Calculated properties

NiV3Ta2 (R-3m), neutral missing nickel atom (Va_{Ni}), 24-atom cell, from the pure elements by OFR2 (remark: doubtful: it includes the strain energy of another functional's geometry) -> formation energy 3.22 eV